Simulation summary

## TiSiC2 [P3m1, trigonal], (11-20)-oriented surface, 8.1 Å film
r²SCAN results
electron affinity (EA): 3.24 eV

## SrSbBr [Fdd2], (100) surface, 6.2 Å film
GGA-PBE results
remark: doubtful: the cells may differ in a second way, such as a distortion that only some of them made, so their differences needn't come from the stated change
electron affinity (EA): 3.71 eV

## MgZnO2 [P3m1, trigonal], (11-20)-oriented surface, 4.9 Å film
GGA-PBEsol results
electron affinity (EA): 3.53 eV

## CdI2-type hafnium(IV) selenide, freestanding sheet, 4 layers
PBE+D3(BJ) results
electron affinity (EA): 5.09 eV

## germanium(II) telluride, (11-20)-cut slab, about 10 Å thick
DFT-LDA results
electron affinity (EA): 4.35 eV

## WMo2S6, freestanding sheet
DFT-LDA results
electron affinity (EA): 4.51 eV

## CsCl-type potassium iodide, (110)-oriented surface, 6.1 Å film
PBE+SOC results
electron affinity (EA): 1.41 eV
lab value: KI (Fm-3m): electron affinity 1.1 eV

## Al3As2Sb [Imm2], (010) surface, 18.8 Å film
PW91 results
electron affinity (EA): 4.28 eV